Simulation summary

When the reaction Al* + 3 F* + HBr(g) → Al vacancy + AlF2Br(g) + HF(g) at a top Al atom (originally bonded to 5 F) on α-AlF3(11-20) (1.39 nm² cell) is calculated with RPBE//r²SCAN+rVV10 (remark: r2SCAN+rVV10 missed its lab check on which materials etch), the overall reaction energy per atom removed is 2.42 eV.

When the reaction Zr* + 4 F* + THF(g) → Zr vacancy + ZrF4(THF)(g) at a top Zr atom (originally bonded to 6 F; already out on the surface, 6.4 Å from its lattice site) on m-ZrO$_2$($\bar{1}$11) fluorinated to 18.0 F per nm² (1.33 nm² cell of a rebuilt version of the surface) is calculated with RPBE//r²SCAN+rVV10 (remark: not checked against measurements; the surface has many rebuilt forms, and lower ones may exist; the surface is metastable, as it has a lower form), the overall reaction energy per atom removed is 0.42 eV.

We ran rev-vdW-DF2//r²SCAN+rVV10 on the reaction Ga* + 3 F* + 3 CH3SH(g) → Ga vacancy + Ga(SCH3)3(g) + 3 HF(g) at a top Ga atom (originally bonded to 5 F) on GaF$_3$(01$\bar{1}$2), fivefold site (lateral cell area of 2.01 nm²) (remark: r2SCAN+rVV10 missed its lab check on which materials etch) and found that its overall reaction energy per atom removed is 3.22 eV.

We ran ωB97M-V//r²SCAN+rVV10 on the reaction Sn* + 4 F* + CH3COOH(g) → Sn vacancy + SnF3(CH3COO)(g) + HF(g) at a top Sn atom (originally bonded to 6 F) on SnF4(001) (1.65 nm² cell) (remark: r2SCAN+rVV10 missed its lab check on which materials etch) and found that its overall reaction energy per atom removed is 3.99 eV.